Al3 La1 Si1 [I4mm, No. 107], neutral Al vacancy (4-fold site), periodic cell with 25 atoms | r2SCAN | D(E) averaged from about 0.4 eV below to about 0.4 eV above E_F: 0.440 states/eV per atom